{"formula": "CoAl7", "sg": "No. 10", "xc": "PBEsol", "frequency of the lowest Γ-point optical mode (negative values denote imaginary frequencies) [cm^-1]": 85.41, "e-ph coupling constant": 0.524, "mean free path l_e of conduction electrons at 300 K [nm]": 8.118}
{"formula": "IrPt3Rh4", "sg": "R-3m", "case": "at 4.5 GPa", "xc": "PET-OMat-S (machine-learned potential)", "frequency of the lowest Γ-point optical mode (negative values denote imaginary frequencies) [cm^-1]": 101.0}
{"formula": "zinc-blende magnesium selenide", "case": "under biaxial strain of +3% in the (001) plane", "experimental value": "unstrained MgSe (phase not stated): refractive index = 2.44 (at 589 nm); unstrained MgSe (rock-salt, Fm-3m): electronic permittivity = 5.95", "xc": "r²SCAN", "frequency of the lowest Γ-point optical mode (negative values denote imaginary frequencies) [cm^-1]": 255.4, "orientationally averaged electronic relative permittivity ε_r,∞": 4.259, "static refractive index n(0) averaged over directions": 2.064, "optical birefringence (extraordinary minus ordinary)": -0.013}
{"formula": "BaCaGe4S10", "sg": "No. 1", "xc": "SevenNet-l3i5 (machine-learned potential)", "frequency of the lowest Γ-point optical mode (negative values denote imaginary frequencies) [cm^-1]": 44.17}